Calculations on CHCC adsorbed on Si-terminated CoSi2(111) with r2SCAN+rVV10//rev-vdW-DF2 (remark: the same calculation in rev-vdW-DF2 missed its lab check) yield a formation energy (reference species: CH4(g), H2(g)) of 5.43 eV.
With PBEsol ΔSCF on r2SCAN+rVV10 geometries, we obtain for an Al atom (bonded to 3 Cl, and to 3 Cu of the surface) of intact adsorbed AlCl3 on bare Cu(111) (coverage 1.14 per nm²) (remark: its lab check passed, but had no case like this; its calibration, in a metal, may not carry over) an Al 2p3/2 core-level binding energy relative to E_F (calibrated against one experimental peak) of 73.77 eV.